Simulation summary

RbHgI [P4/nmm] by r2SCAN meta-GGA => electronic band gap at the r2SCAN level without SOC 1.84 eV
KNiUS3 [Cmcm] by r2SCAN meta-GGA => transport spin polarisation 100 %
ScMgGa3 [Cmcm] by r2SCAN meta-GGA => formation energy per atom -0.42 eV per atom
La6Zn5 [Immm] by r2SCAN meta-GGA => interband contribution to ε_2 at 0.5 eV 80, interband contribution to ε_2 at 0.75 eV 41, interband contribution to ε_2 at 1 eV 27, interband contribution to ε_2 at 1.25 eV 28, interband contribution to ε_2 at 1.5 eV 27, interband contribution to ε_2 at 2 eV 20